Calculated properties

Crystal  Case  Theory  Remark  Result
amorphous In-Ga-O with In:Ga = 1:1  O atom (of a hydroxyl; neighbours Ga at 1.92 Å (which has 4 O), Ga at 1.98 Å (4 O); H at 0.977 Å; 0.98 Å from the defect) at interstitial H (charge +1; as a hydroxyl; nearest metals Ga at 2.4 Å, Ga at 2.5 Å, Ga at 2.5 Å, Ga at 2.6 Å and In at 3.2 Å), 1 eV broadening, energy scale calibrated to ZnO's measured peak  r2SCAN with a full core hole  not checked against measurements; a learned potential made the glass  O K-edge XANES peak height (absolute cross section, peak 1 of 2) 1.83 Mb; O K-edge absorption cross section at the 2nd of 2 peaks 1.21 Mb
amorphous InGaZnO4 (cooled at 3 K/ps)  O atom (neighbours Ga at 1.84 Å (which has 4 O), In at 2.16 Å (4 O), In at 2.19 Å (6 O), In at 2.44 Å (6 O); 2.66 Å from the defect) at an O vacancy (charge +2; the missing O was bonded to 2 In, 1 Ga and 1 Zn; nearest metals Zn at 2.3 Å, Ga at 2.3 Å, In at 2.4 Å, In at 2.4 Å and Zn at 3.7 Å), 1 eV broadening, energy scale calibrated to ZnO's measured peak  r2SCAN with a full core hole  not checked against measurements; a learned potential made the glass  O K-edge XANES peak height (absolute cross section, peak 1 of 2) 1.13 Mb; O K-edge absorption cross section at the 2nd of 2 peaks 0.78 Mb
amorphous Ga-Zn-O with Ga:Zn = 1:1  O atom (neighbours Ga at 1.80 Å (which has 4 O), Zn at 1.88 Å (4 O), Zn at 2.03 Å (4 O)), defect-free, quenched sample 2, 1 eV broadening, energy scale calibrated to ZnO's measured peak  r2SCAN with a full core hole  not checked against measurements; a learned potential made the glass  O K-edge XANES peak height (absolute cross section, peak 1 of 3) 0.82 Mb; O K-edge absorption cross section at the 2nd of 3 peaks 1.18 Mb; O K-edge XANES peak cross-section (peak 3 of 3) 0.42 Mb
amorphous In-Ga-Zn oxide (In:Ga:Zn = 10:1:1)  O atom (neighbours In at 2.15 Å (which has 5 O), In at 2.17 Å (6 O), In at 2.20 Å (6 O), In at 2.24 Å (6 O)), defect-free, quenched sample 7, 1 eV broadening, energy scale calibrated to ZnO's measured peak  r2SCAN with half a core hole  not checked against measurements; a learned potential made the glass  O K-edge XANES peak height (absolute cross section, peak 1 of 3) 1.20 Mb; O K-edge absorption cross section at the 2nd of 3 peaks 0.60 Mb; O K-edge XANES peak cross-section (peak 3 of 3) 0.98 Mb
amorphous In-Ga-O with In:Ga = 1:2  O atom (neighbours Ga at 1.89 Å (which has 5 O), Ga at 1.91 Å (5 O), In at 2.20 Å (6 O)), defect-free, quenched sample 3, 1 eV broadening, energy scale calibrated to ZnO's measured peak  r2SCAN with half a core hole  not checked against measurements; a learned potential made the glass  O K-edge XANES peak height (absolute cross section, peak 1 of 4) 1.22 Mb; O K-edge absorption cross section at the 2nd of 4 peaks 1.03 Mb; O K-edge XANES peak cross-section (peak 3 of 4) 0.82 Mb; peak absorption cross section σ_peak at the oxygen K edge (4th peak out of 4) 0.57 Mb
amorphous In-Ga-Zn oxide (In:Ga:Zn = 1:3:6)  mean spectrum of 8 random O atoms, defect-free, quenched sample 8, 1 eV broadening, energy scale calibrated to ZnO's measured peak  r2SCAN with half a core hole  not checked against measurements; a learned potential made the glass  height of the only peak in the O K-edge absorption cross-section 1.13 Mb
amorphous In-Ga-O with In:Ga = 2:1  O atom (neighbours Ga at 1.89 Å (which has 5 O), Ga at 1.98 Å (5 O), In at 2.12 Å (5 O)), defect-free, quenched sample 6, 1 eV broadening, energy scale calibrated to ZnO's measured peak  LAK with a full core hole on r2SCAN geometries  not checked against measurements; a learned potential made the glass  O K-edge XANES peak height (absolute cross section, peak 1 of 3) 1.30 Mb; O K-edge absorption cross section at the 2nd of 3 peaks 0.91 Mb; O K-edge XANES peak cross-section (peak 3 of 3) 0.36 Mb